DFT results

Calculations on the recoil ejection of N from the surface of initially clean Mo(110) with 1.2 N atoms added per nm² (6.955 eV primary knock-on atom N in the topmost position, 4 N–Mo bonds to the slab, directed along the normal toward vacuum, 0.84 nm² cell, 0 K, one simulation) with r2SCAN molecular dynamics yield a normal kinetic energy of the N atom at 5.74 fs of 5.19 eV, a normal kinetic energy of the N atom at 13.21 fs of 2.28 eV, a normal kinetic energy of the N atom at 25.07 fs of 0.93 eV, a normal kinetic energy of the N atom at 41.5 fs of 0.50 eV and a normal kinetic energy of the N atom at 61.15 fs of 0.34 eV.